Calculated properties

GGA-PBEsol predicts that the band of the bend of OH bonded to Si (mixed with the Si-O stretch of OH bonded to Si; motion of the slab's own bonds; the lower in wavenumber of 2 such; one mode per cell) at the reacting site after the step O-SiMe3* + [AlMe2(OiPr)]2 → O-Al2Me3(OiPr)2* + SiMe4 (earlier: SiMe3(NMe2) binds at O-H and loses NMe2 as HNMe2) on alpha-cristobalite SiO₂ (101) surface carrying 4.9 × 10¹⁴ single silanols/cm² (1.6 nm² per periodic cell) (remark: not checked against measurements; the product may have lower forms; rough, from few k-points) has a per-cell infrared absorption intensity summed over x and y in the surface plane of 93 km/mol.
LAK on r2SCAN geometries predicts that an O atom (bonded to 2 In and 1 Ga; 3.72 Å from the defect) at interstitial H (charge +1; as a hydroxyl; nearest metals Ga at 2.3 Å, In at 2.4 Å, In at 2.6 Å, Ga at 2.7 Å and In at 2.9 Å) in In-Ga-O in the amorphous phase (In:Ga at. ratio 1:2) (remark: such values missed their lab check; a learned potential made the glass) has a ¹⁷O quadrupole coupling C_Q (eQV_zz/h) of 3.55 MHz.
r2SCAN+rVV10 gives a gain peak (mostly the Ge-H stretch of GeH bonded to Si) in the infrared difference spectrum (after less before, reacting groups only, field normal to the surface, 20 cm-1 line width) of the step GeH3* → GeH* + H2(g) (at two bonded surface atoms (Si-GeH3 and Si-H)) on otherwise hydrogen-terminated Si(110) surface (1.3 nm² per periodic cell) (remark: not checked against measurements; the product may have lower forms) a ΔIIR gained per cell (equal-height single line) of 3.4 km/mol.
r2SCAN on HSE06 geometries gives an yttrium–vacancy defect pair (Y_Al–Vac_Al) in wurtzite aluminium nitride (q = 0, S = 3/2, approximate Cs symmetry) a combined contribution of all aluminum atoms to the net spin magnetisation of 0.01 electrons, a combined contribution of all nitrogen atoms to the net spin magnetisation of 2.99 electrons and a combined contribution of all yttrium atoms to the net spin magnetisation of 0.00 electrons.
optB88-vdW//rev-vdW-DF2 gives SiCl₃ adsorbed on Cl-precovered (4.4 nm⁻²) Si-terminated Mo₃Si(110) (slab cell with a surface area of 1.35 nm²) (remark: the same calculation in rev-vdW-DF2 missed its lab check on clean surfaces) a formation energy taking HCl(g), SiH₄(g) and H₂(g) as reference states of -3.99 eV and a shift in adsorption energy vs. the clean surface (positive if weaker) of -0.16 eV.
DD-r2SCAN gives a calcium–hydrogen defect pair (Ca_La–Hᵢ) in rhombohedral lanthanum aluminum oxide (R3̄c) (most stable configuration of each charge state) (remark: rough, as the host's stress is far from linear; the pair may not be bound; not checked against measurements) a lowest of the three principal elastic dipole components, charge -2, Fermi level pinned to the VBM (positive = lattice dilation) of -3.3 eV, an intermediate principal value of the elastic dipole tensor (positive = expansive) for charge state -2, Fermi level at the VBM of 10.3 eV and a P1 in the -2 charge state for EF = Ev (elastic dipole principal values ordered P1 ≥ P2 ≥ P3, positive for dilatation of the crystal) of 12.6 eV.
HSE06 on r2SCAN+rVV10 geometries predicts that Al- and Ta-codoped o-HfO₂ (Pca2₁), Al at 6.25% and Ta at 6.25% of the cation sublattice (film constrained in plane to the (001) net of the polar phase, biaxially strained by -2%, own lowest-energy orientation, alloy modeled by one Hf₂₈Al₂Ta₂O₆₄ SQS) (remark: not checked against measurements) has an energy of the highest filled state with respect to the polar Pca2_1 film's, with the anions as the alignment reference of -0.05 eV and a conduction band minimum relative to that of the polar Pca21 film (aligned at the anions) of -0.02 eV.
r²SCAN predicts that diffusion of interstitial platinum in cubic yttrium(III) oxide (path: the lowest for long-range travel, charge +2) (remark: a rival form or path lies close; not checked against measurements) has an activation energy for migration under hydrostatic strain, volume change -1.5% of 1.391 eV, an activation energy for migration under hydrostatic strain, volume change +1.5% of 1.490 eV, an Em at -2% biaxial (001) in-plane strain, most favourable orientation of 1.156 eV, an Em at +2% biaxial (001) in-plane strain, most favourable orientation of 1.198 eV, an activation energy for migration in the most favorable orientation, uniaxially stressed along [110] to -1% strain of 1.425 eV and an activation energy for migration in the most favorable orientation, uniaxially stressed along [110] to +1% strain of 1.393 eV.